Computed values

Q: What does LDA give for VFeIrGe (F-43m) (remark: not the ground state)?
A: The magnetic moment per atom is 0.46 μB/atom.

Task: estimate the MACE-MPA-0+D3(BJ) (machine-learned potential) result for GaB3N3As (No. 25) (remark: without LO-TO splitting).
Answer: top zone-centre optical mode 1192 1/cm

Task: estimate the LDA result for cubic Na2S (under biaxial strain of +1.6% in the (001) plane).
Answer: E_strained − E_unstrained 2.277 meV atom⁻¹ and mean in-plane normal stress in the tension-positive convention 1.034 GPa

Q: What does PBEsol give for Ga4YBN6 (No. 156)?
A: The calculated lowest direct bandgap is 1.763 eV.

Task: estimate the PBEsol result for the tantalum germanide TaGe (No. 216) (pressure: 4 GPa).
Answer: a-axis lattice constant 5.703 angstrom, calculated density 9.082 g/cm³, average nearest-neighbor distance 2.469 angstrom and shortest Ta–X distance (X any atom) 2.469 angstrom

Task: estimate the rigid-ion Morse (force field) result for Cu2ZnSnO4 (P-3m1) (-2.4% biaxial strain in the (0001) plane, other dimensions held).
Answer: E_strained − E_unstrained 11.92 meV atom⁻¹ and mean in-plane normal stress in the tension-positive convention -6.379 GPa

Task: estimate the PBE result for Hf2TiC2N (I4mm).
Answer: ρλ figure of merit for c-axis transport 14.05 10⁻¹⁶ Ω m²

Task: estimate the LDA result for the barium strontium ruthenium oxide BaSrRu2O6 (No. 123) (under biaxial strain of -3% in the (001) plane) (remark: doubtful).
Answer: magnetic moment per atom 0.00 μB/atom

Q: What does PBE give for a sheet of NbSn2SSe5 (-1% biaxial strain in its plane) (remark: doubtful)?
A: The vacuum work function is 5.30 eV.

Task: estimate the WC result for the lead silicide PbSi9 (No. 82).
Answer: calculated lowest direct bandgap 1.020 eV

Task: estimate the HSE06 result for TiSi2O6 (No. 5) (under biaxial strain of -1% in the (100) plane).
Answer: calculated bandgap energy 6.06 eV

Q: What does PBEsol give for K (No. 225) (remark: doubtful)?
A: The average nearest-neighbor distance is 4.648 angstrom, the a-axis lattice constant is 6.574 angstrom and the shortest K–X distance (X any atom) is 4.648 angstrom.

Q: What does PBE give for AlB2N3 (No. 42) (pressure: 0.5 GPa)?
A: The calculated bandgap energy is 2.21 eV.

Task: estimate the PBE+U result for the cesium rubidium nickel fluoride CsRb2Ni2F9 (No. 194).
Answer: maximum spin magnetic moment on a single atom 2.290 μ_B

Q: What does PBE give for the scandium aluminum nitride ScAlN2 (No. 141)?
A: The calculated density is 4.093 g/cm³, the average nearest-neighbor distance is 2.049 angstrom, the a-axis lattice constant is 4.395 angstrom, the cell length c is 8.398 angstrom and the shortest Al–X distance (X any atom) is 1.999 angstrom.

Task: estimate the r²SCAN result for the barium calcium vanadium oxide Ba2CaV2O8 (No. 166).
Answer: maximum spin magnetic moment on a single atom 0.000 μ_B

Q: What does r²SCAN give for CrOsO6 (P4/mbm) (-1% biaxial strain in the (001) plane)?
A: The V/N is 11.7 Å^3/atom.

Q: What does rigid-ion Morse (force field) give for the barium zirconium titanium oxide Ba2ZrTiO6 (No. 225) (under biaxial strain of +1.5% in the (001) plane)?
A: The V/N is 13.9 Å^3/atom.

Q: What does PBE give for LaOH (No. 70) (pressure: 12 GPa)?
A: The hole eff. mass (directional harmonic avg.) is 1.145 m0.

Q: What does RPBE give for intermetallic AgInSn (No. 8) (under biaxial strain of -1% in the (010) plane)?
A: The near-Fermi-level density of states (DOS, window half-width ≈ 0.2 eV) is 0.416 states/eV per atom.

Q: What does PBEsol give for Ta5SbAs3 (No. 8) (under biaxial strain of -1% in the (001) plane)?
A: The near-Fermi-level density of states (DOS, window half-width ≈ 0.2 eV) is 0.317 states/eV per atom, the E_strained − E_unstrained is 3.199 meV atom⁻¹ and the mean in-plane normal stress in the tension-positive convention is -2.834 GPa.

Q: What does PBE+D3 give for the calcium gallium phosphide CaGa2P2 (No. 194) (under biaxial strain of +2.4% in the (0001) plane)?
A: The E_strained − E_unstrained is 11.39 meV atom⁻¹ and the mean in-plane normal stress in the tension-positive convention is 3.405 GPa.

Task: estimate the LDA result for BAs (No. 194).
Answer: wavenumber of the lowest-lying optical phonon at the Brillouin zone centre (negative if imaginary) 23.00 1/cm

Task: estimate the HSE06@PBE result for a nanosheet of BiSbTe3 (+1.5% in-plane biaxial strain).
Answer: ionization energy 5.42 eV

Task: estimate the PET-MAD-S 1.6 (machine-learned potential) result for Nb2AsP (No. 8).
Answer: V/N 16.8 Å^3/atom

Task: estimate the LDA result for the titanium molybdenum selenide TiMoSe4 (No. 187) (under uniaxial strain of +1.5% in the [0001] direction).
Answer: near-Fermi-level density of states (DOS, window half-width ≈ 0.2 eV) 0.242 states/eV per atom

Task: estimate the PBE result for Y2Sc6CN (No. 225).
Answer: V/N 20.5 Å^3/atom

Q: What does WC give for a nanosheet of Zr2SSe2Te (remark: doubtful)?
A: The near-Fermi-level density of states (DOS, window half-width ≈ 0.2 eV) is 0.107 states/eV per atom.

Experiment gives unstrained NaF (Fm-3m) a bulk modulus of 48.5 GPa (single crystal, 300 K, from measured single-crystal elastic constants).
Q: What does PBEsol give for the sodium fluoride NaF (No. 225) (keeping the AgF lattice)?
A: The K0 is 22 GPa.

When SiO2 (P3221) is measured, the band gap is 9.0 eV (quartz, approximate).
Q: What does PBE+D3(BJ) give for α-quartz SiO2 (P3221)?
A: The calculated bandgap energy is 5.70 eV.

Task: estimate the PBEsol result for Pb2InNbO6 (Amm2).
Answer: hole eff. mass (directional harmonic avg.) 0.693 m0

Q: What does PBE give for NiRuGeSi (No. 11) (under biaxial strain of +4.5% in the (010) plane)?
A: The a-axis lattice constant is 5.849 angstrom, the lattice parameter b is 2.967 angstrom, the cell length c is 6.641 angstrom, the calculated density is 7.505 g/cm³, the average nearest-neighbor distance is 2.431 angstrom and the shortest bond length from Ge to its first coordination sphere is 2.504 angstrom.